DFT results

compound; symmetry; system; method; remark; result
Pd4CrW; P4/mmm, No. 123; using the WMoPd4 cell parameters; r2SCAN meta-GGA; -; "average nearest-neighbor distance ⟨dNN⟩ 2.695 Å; mean distance d_avg of the 12 nearest atoms from the Cr site 2.676 Å"
PbAg2GeS3Se; P21; -; PET-OMat-S (machine-learned potential); -; bulk modulus B 27 GPa
Be2CsI5; C2, No. 5; -; PET-OMat-S (machine-learned potential); -; E_form -0.97 eV per atom
SnGe5Pb2; Pmm2; -2.25% uniaxial strain along [001], other dimensions held; r2SCAN meta-GGA; -; "average nearest-neighbor distance ⟨dNN⟩ 2.557 Å; distance from lead to the closest atom in its first coordination shell 2.684 Å; largest Pb–ligand distance in the first coordination shell 2.836 Å"
Pt3CoSc4; Pmm2, No. 25; -; DFT (PBEsol); -; "ρ 9.766 g/cm3; average nearest-neighbor distance ⟨dNN⟩ 2.647 Å; lattice parameter along the a axis 3.321 Å; unit-cell edge length b 4.338 Å; unit-cell edge length c 9.727 Å; mean distance d_avg of the 9 nearest atoms from the Pt site 2.769 Å"
Pt3Sc2Ca; P4/mmm, No. 123; -; N12; -; E_form -1.01 eV per atom
BiIn3Au2Ag10; Pmmm, No. 47; -; MACE-MPA-0 (machine-learned potential); -; "isotropic shear modulus μ (Hill approximation) 15.72 GPa; aggregate Young's modulus Y (VRH) 43.96 GPa; VRH Poisson's ratio 0.398; speed of sound (longitudinal, polycrystalline) 2.946 km s⁻¹; transverse acoustic velocity vT in polycrystalline form 1.211 km s⁻¹; θD from the mean sound velocity 151.3 K"
LaYAl2O6; Pmma; Pmma order with 67% unlike pairs; r2SCAN meta-GGA; doubtful; directional harmonic mean hole mass ⟨1/mh*⟩⁻¹ 1.303 m_e
orthorhombic nickel monogermanide; Pnma, No. 62; -; DFT (PBEsol); -; density of states within about 0.2 eV of the Fermi energy 0.300 states/eV per atom
ordered Hf0.5Ti1.5CN; Pmmm, No. 47; -; DFT (PBEsol); without LO-TO splitting; highest Γ-point phonon frequency 719 cm-1
In2Ti3Ta3; I4mm, No. 107; -; AM05; -; calculated bandgap 0.00 eV
CdYAsO; P4/nmm, No. 129; using the YZnAsO cell parameters; MACE-MPA-0 (machine-learned potential); -; "C44 22.19 GPa; VRH Poisson's ratio 0.370; speed of sound (longitudinal, polycrystalline) 4.662 km s⁻¹; transverse acoustic velocity vT in polycrystalline form 2.118 km s⁻¹; θD from the mean sound velocity 274.5 K"
ordered AgGe0.5Si0.5Te2; Fmm2, No. 42; +2% strain along [001], no Poisson relaxation; HSE06 hybrid DFT; -; calculated direct gap Eg,dir 0.675 eV
Ni2AuSn; Amm2; -; HSE06 hybrid DFT; -; calculated bandgap 0.00 eV
tristrontium diarsenide; R-3c, No. 167; -; r2SCAN meta-GGA; -; bulk modulus B 34 GPa
NbMnAs; P-62m; -; DFT (PBEsol); "not the ground state; doubtful: the cell's symmetry or starting geometry may have kept it from a lower structure"; mean atomic volume 14.1 Å³ per atom
Ag2CaGeS4; I-42m, No. 121; uniaxial strain ∥ [001]: -1%; r2SCAN meta-GGA; -; mean atomic volume 21.5 Å³ per atom
Ag2SrGeS2Se2; P1, No. 1; ε_biax = -1% in the (010) plane; r2SCAN meta-GGA; doubtful: the result may have an error that comes from the set-up or the analysis; largest S–ligand distance in the first coordination shell 2.818 Å
C9H8BrNO; P-1; -; CAM-B3LYP; -; calculated direct gap Eg,dir 7.070 eV
iron mononitride; I4/mmm, No. 139; -; DFT-LDA; doubtful: it includes the strain energy of another functional's geometry; E_form -0.09 eV per atom
PbCaC2O6; R-3, No. 148; -; MACE-MPA-0 (machine-learned potential); without LO-TO splitting; highest Γ-point phonon frequency 1392 cm-1
Cd2BeSSe2; Imm2, No. 44; -; DFT (PBEsol); -; calculated bandgap 1.02 eV
ordered AuInTe1.5S0.5; C2, No. 5; -; AK13; -; CBM effective mass 0.15 m_e
Hg2ZnMg3S4Se2; P1, No. 1; -; PET-OMAD-S (machine-learned potential); -; E_form -0.87 eV per atom